{"compound": "ordered Na0.5Li0.5YSe2", "space_group": "Cm", "system": "fixed NaLiY2S4 cell", "method": "HSE06@PBE", "computed direct band gap [eV]": 2.116}
{"compound": "ordered Ge0.5Si0.5O2", "space_group": "P2_1", "system": "under an applied pressure of 6 GPa", "method": "DFT-PBEsol", "maximum first-shell bond length around silicon [angstrom]": 1.632, "dilatation ΔV/V [%]": -19.73}
{"compound": "ZrTi3O8", "space_group": "Cm", "system": "+3% uniaxial strain along [100], other dimensions held", "method": "r2SCAN+rVV10", "computed direct band gap [eV]": 3.024}
{"compound": "TiSe2", "system": "sheet, +0.5% biaxial strain in its plane", "method": "revPBE", "WF [eV]": 5.22}